r²SCAN gives cubic silicon carbide [F-43m] (sheared along [1-10] on (110), cell otherwise free to relax) a shear component of the Cauchy stress at an imposed shear strain of 21% of 25.6 GPa, a shear component of the Cauchy stress at an imposed shear strain of 24.5% of 29.0 GPa, a shear component of the Cauchy stress at an imposed shear strain of 28% of 32.3 GPa, a shear component of the Cauchy stress at an imposed shear strain of 31.5% of 35.7 GPa, a shear component of the Cauchy stress at an imposed shear strain of 35% of 38.6 GPa and a shear component of the Cauchy stress at an imposed shear strain of 38.5% of 40.7 GPa.
LAK on r2SCAN geometries gives an In atom (bonded to 5 O; 3.70 Å from the defect) at an O vacancy (charge +2; the missing O was bonded to 2 In and 2 Ga; nearest metals Ga at 2.3 Å, Ga at 2.3 Å, In at 2.4 Å, In at 2.4 Å and In at 3.6 Å) in amorphous indium gallium oxide with an atomic In:Ga ratio of 2:1 (remark: such values missed their lab check, which had only other elements; a learned potential made the glass; the sign means little, as η is near 1) a nuclear quadrupole interaction constant C_Q(¹¹⁵In) of -268 MHz.
PBEsol on r2SCAN geometries predicts that iron diffusing by the vacancy mechanism in tetragonal niobium trialuminide [I4/mmm] (Al-site species + V_Al pair, chemical-potential range cut off by elemental precipitation or spontaneous vacancies, stability against other compounds not imposed) (remark: the same calculation in r2SCAN missed its lab check; diffusion in real samples may be far faster) has a Q with thermal equilibrium vacancies (Nb-rich limit) of 2.85 eV and a Q with thermal equilibrium vacancies (Al-rich limit) of 3.42 eV.
DD-RSH-CAM predicts that the silver interstitial (Agᵢ) in tetragonal ordered Ga₀.₅Al₀.₅Sb [P-4m2] (ordered alloy) has a nearest-neighbor Ag-Ga distance (charge state +1) of 2.75 angstrom.
r2SCAN with half a core hole gives an O atom (of a hydroxyl; neighbours Ga at 2.04 Å (which has 5 O), Zn at 2.08 Å (4 O); H at 0.979 Å; 0.98 Å from the defect) at interstitial H (charge +1; as a hydroxyl; nearest metals Ga at 2.4 Å, Zn at 2.5 Å, Zn at 2.6 Å, Zn at 2.8 Å and Ga at 2.9 Å) in amorphous gallium zinc oxide with an atomic Ga:Zn ratio of 1:2 (broadened by 1 eV, energy scale aligned to the experimental peak of ZnO) (remark: not checked against measurements; a learned potential made the glass; includes a lasting rearrangement of the glass) a maximum cross-section σ_max of the 1st of 2 O K-edge absorption peaks of 0.73 Mb and an O K-edge XAS peak cross-section (peak 2 of 2) of 1.32 Mb.
r2SCAN + harmonic transition-state theory gives a regular Si-Si bond near the interface of SiO2 on Si0.75Ge0.25(001) strained to Si (1.5 Å into the Si0.75Ge0.25 from interface 1, total charge 0, reaction: Si-Si + H2 → Si-H + H-Si) (remark: one path at one site in one model; only H's modes are counted; no tunnelling; not checked against measurements) a forward kinetic isotope effect, kH/kD, at 125 °C of 3.3, a forward kinetic isotope effect, kH/kD, at 400 °C of 2.3, a deuterium kinetic isotope effect (kH/kD) for the backward reaction at 125 °C of 4.3 and a deuterium kinetic isotope effect (kH/kD) for the backward reaction at 400 °C of 2.3.
r²SCAN gives a (001)-oriented surface of tetragonal copper dialuminide [I4/mcm] (C16 structure, 16.8 Å slab, relaxed in the 1×1 cell, cut between atomic planes 1.20 Å apart, with Cu outermost on one side and Al on the other, on the side cut with Al outermost, for the Cu atom 0.94 Å below the outermost atom) an out-of-plane displacement Δz from the bulk site (positive outward) of 0.03 angstrom, a lateral displacement from the bulk site, lower of 2 distinct values of 0.00 angstrom, a lateral displacement from the bulk site, the higher of its 2 distinct values of 0.01 angstrom, a Bader atomic charge (minimum of 2 unique values) of -2.55 e, a net Bader charge, the higher of its 2 different values of -2.49 e and a minimum Cu-Al distance of 2.451 angstrom.
PBEsol ΔSCF on r2SCAN+rVV10 geometries gives a Ti atom (bonded to 4 Cl, and to 2 N of the surface) of intact adsorbed TiCl4 on AlN(10-10) with one NH₂ on each surface Al atom and one H on each surface N atom (surface coverage 1.08 nm⁻²) (remark: its lab check passed, but had no case like this; its calibration, in a metal, may not carry over; less sure, as electrons probably drifted into a level that the hole pulls down; less sure for a transition metal in a compound) a binding energy Eb of the titanium 2p3/2 level with respect to the vacuum level of the surface without adsorbates (calibrated to one measured line) of 461.37 eV.
RPBE//rev-vdW-DF2 predicts that SiCl₃CH₃* dissociation to SiCl₂CH₃* + Cl* on the CoSi₂(110) surface exposing both Co and Si (remark: not checked against measurements) has a reaction energy with each species adsorbed separately of -0.33 eV.
r²SCAN predicts that Si on Al's site next to interstitial H in θ-Al2O3 [C2/m] (charge 0, C1 symmetry) has a Si-H bond distance at the defect site of 1.500 angstrom and a net integrated spin magnetization of 0 Bohr magnetons.
r2SCAN with semicore states predicts that a Zn atom (bonded to 4 O at 1.92 to 2.02 Å) in amorphous In-Ga-Zn-O (In:Ga:Zn = 2:1:3) (defect-free, melt-quenched sample 3) (remark: such values missed their lab check; a learned potential made the glass) has a QCC C_Q for Zn-67 of 17.8 MHz.
HISS predicts that an O vacancy with added 2 H near the interface of amorphous HfO2 on amorphous SiO2 (5.5 Å into the amorphous HfO2 from interface 1) (remark: one site in one model; a lower structure may be missing; the passivant doesn't stay bonded at the defect; not checked against measurements) has a DFT reaction energy of passivation against H₂ molecules, EF at mid-gap in amorphous HfO₂ (negative values exothermic) of -1.80 eV.